Computed values

1. Lu₂ScAlO₆ (R3, rhombohedral): PBEsol a 5.354 Å, crystallographic density D_x 7.404 g/cm^3, mean distance to the closest neighbouring atom 2.006 Å, average distance d_avg from Sc to the 6 nearest atoms 2.143 Å
2. Sr₂TiNbO₆ (P4/mmm, tetragonal): PBE a 5.655 Å, c-axis length 4.015 Å, crystallographic density D_x 5.330 g/cm^3, mean distance to the closest neighbouring atom 2.164 Å, average distance d_avg from Sr to the 12 nearest atoms 2.831 Å
3. In₂Ga₂Se₃Te (P3m1, trigonal), Hg atom occupying an In lattice site (HgIn) (site 1 of 2), on 1 of 8 sublattice sites: PBE+D3(BJ) a 3.989 Å, c-axis length 16.34 Å, avg. dopant–NN distance (4 neighbors) 2.658 Å, change in cell volume per atom -0.932 %
4. NbMo₃S₄Se₄ (Pm, monoclinic): r2SCAN+D3(BJ) a 5.674 Å, lattice constant b 3.278 Å, c-axis length 12.60 Å, β (conventional cell) 90.87 degrees
5. CuAl₅ (Cmmm, orthorhombic), Co atom occupying a Cu lattice site (CoCu), on 1 of 6 sublattice sites: PBEsol a 3.878 Å, lattice constant b 11.65 Å, c-axis length 4.008 Å, avg. dopant–NN distance (12 neighbors) 2.700 Å, change in cell volume per atom -0.894 %
6. MoSeTe (P6̄m2, hexagonal), As atom occupying a Se lattice site (AsSe), biaxial ε_∥ = -0.75% on (0001), 12.5% As: rev-vdW-DF2 a 3.358 Å, c-axis length 13.42 Å, avg. dopant–NN distance (3 neighbors) 2.546 Å, change in cell volume per atom -1.743 %
7. Ti2Mo2C3 (R3m): PBEsol a 3.017 Å, c-axis length 29.69 Å
8. In₃GaPSb₃ (Pmm2, orthorhombic): PBEsol a 4.416 Å, lattice constant b 4.425 Å, c-axis length 12.54 Å